First-principles data

crystal, space group, case, functional, remark, result
orthorhombic Cs2KCoCl6, Immm, -, r2SCAN+U+rVV10, -, root-mean-square displacement of Cs along one axis at 298 K 0.179 Å; root-mean-square displacement of K along one axis at 298 K 0.130 Å; root-mean-square displacement of Co along one axis at 298 K 0.119 Å; root-mean-square displacement of Cl along one axis at 298 K 0.200 Å
tetragonal SrGa2Te4, I422, conduction electrons, r2SCAN+SOC, "The undoped crystal's own electrons and holes change the coefficient by 10 μV/K or more up to 10¹⁸ per cm³ at 600 K and up to 10¹⁹ at 900 K, and the second set's often at heavier doping and lower temperature too. Those values hang on the gap, and on giving electrons and holes the same relaxation time. r2SCAN usually makes a gap too narrow. HSE06 gives these bands a gap of 0.71 eV", absolute Seebeck coefficient S(T = 300 K) at doping level N = 1e+18 cm⁻³ -301 uV/K; absolute Seebeck coefficient S(T = 300 K) at doping level N = 1e+19 cm⁻³ -126 uV/K; absolute Seebeck coefficient S(T = 300 K) at doping level N = 1e+20 cm⁻³ -33 uV/K
orthorhombic WO3, Cmcm, -, r²SCAN, without LO-TO splitting, highest Γ-point phonon frequency 1008 cm⁻¹
monoclinic Ag3In(AsO4)2, C2/m, hole transport, HSE06+SOC, -, absolute Seebeck coefficient S(T = 600 K) at doping level N = 1e+18 cm⁻³ 772 uV/K; absolute Seebeck coefficient S(T = 600 K) at doping level N = 1e+19 cm⁻³ 573 uV/K; absolute Seebeck coefficient S(T = 600 K) at doping level N = 1e+20 cm⁻³ 375 uV/K; absolute Seebeck coefficient S(T = 600 K) at doping level N = 1e+21 cm⁻³ 177 uV/K